Simulation summary

CaRh3B2 in P6/mmm was studied in r2SCAN meta-GGA, where its average Bader charge of Ca equals 1.37 e, its average Bader charge of Rh equals -0.42 e and its average Bader charge of B equals -0.05 e.
Cr₂MnAsO₈ in Cmmm was studied in r²SCAN+U, where its average Bader charge of Mn equals 2.05 e, its average Bader charge of Cr equals 2.02 e, its average Bader charge of As equals 2.91 e and its average Bader charge of O equals -1.12 e.
Within r2SCAN meta-GGA, Mg2Au4ZnIn in R-3m is found to have an average Bader charge of Mg of 1.64 e, an average Bader charge of Au of -1.10 e, an average Bader charge of Zn of 0.55 e and an average Bader charge of In of 0.58 e.
Within r2SCAN meta-GGA, IrNbTaZr in F-43m is found to have an average Bader charge of Zr of 1.38 e, an average Bader charge of Ta of 0.73 e, an average Bader charge of Nb of 0.04 e and an average Bader charge of Ir of -2.15 e.
2H-TaLiS₂ was studied in r2SCAN meta-GGA, where its average Bader charge of Li equals 0.89 e, its average Bader charge of Ta equals 1.60 e and its average Bader charge of S equals -1.25 e.
Np₂Ra₃N₆ in I4/mmm was studied in r2SCAN meta-GGA, where its average Bader charge of Ra equals 1.47 e, its average Bader charge of Np equals 2.08 e and its average Bader charge of N equals -1.43 e.
C₁₈H₂₀Li₂O₁₂ in P-1 was studied in r²SCAN+rVV10, where its average Bader charge of Li equals 0.90 e, its average Bader charge of H equals 0.28 e, its average Bader charge of C equals 0.42 e and its average Bader charge of O equals -1.24 e.
AuTaHf₂ in P4/mmm was studied in r2SCAN meta-GGA, where its average Bader charge of Hf equals 1.11 e, its average Bader charge of Ta equals -0.72 e and its average Bader charge of Au equals -1.50 e.